Task: estimate the r2SCAN result for P on the Si site at the (114)[1-10] symmetric tilt grain boundary in C11b MoSi₂ (substituting on the most open Si site, one solute atom per 0.81 nm²) (remark: not checked against measurements).
Answer: segregation energy from a substitutional site in bulk MoSi2 (negative if bound) -0.31 eV

Q: What does RPBE give for Cu substituting for Si at the coincidence interface of tetragonal MoSi₂(110) with Ti-terminated TiN(111) (one solute atom per 0.71 nm², matched at 4:9 surface cells, rotated by 0.1°, TiN strained by 0.9% and 0.6%) (remark: not checked against measurements; an idealized interface, with no sites tried inside the TiN)?
A: The segregation energy from a substitutional site in bulk MoSi2 (negative if bound) (most stable site) is -0.32 eV.